Computed values

amorphous InGaZnO4 of low density (5.24 g/cm³), Ga atom (bonded to 5 O; 3.79 Å from the defect) at an O vacancy (charge +2; the missing O was bonded to 2 In and 2 Zn; nearest metals In at 2.0 Å, Zn at 2.2 Å, Zn at 2.3 Å, Ga at 3.4 Å and Ga at 3.8 Å)
functional: LAK on r2SCAN geometries
remark: such values missed their lab check; a learned potential made the glass; includes a lasting rearrangement of the glass
C_Q(⁷¹Ga): -15.3 MHz

Si (Fd-3m), ordered alloy with aluminum at a site fraction x = 1/16 on the silicon sublattice, neutral Si15Al cell of symmetry F-43m, in shear on (111) along [11-2], other stresses relaxed
functional: DFT (r2SCAN)
change in volume when sheared to 21% strain: -1.4 %
change in volume when sheared to 24.5% strain: -2.1 %
change in volume when sheared to 28% strain: -2.9 %
change in volume when sheared to 31.5% strain: -3.7 %
change in volume when sheared to 35% strain: -4.7 %
change in volume when sheared to 38.5% strain: -5.7 %